DFT results

* reaction Ru(Me-amd)2(CO)2* → Ru(Me-amd)(CO)2* + Me-amd* on Ru(0001) precovered with 5.7 NH per nm², 1.59 nm² cell, Me-amd: N,N'-dimethylacetamidinate: rev-vdW-DF2 (remark: this method missed its lab check on clean surfaces' barriers; the clean surface was searched harder than the layer; it binds differently on the clean surface) energy of the transition state less that on the clean surface, both relative to the gas 1.68 eV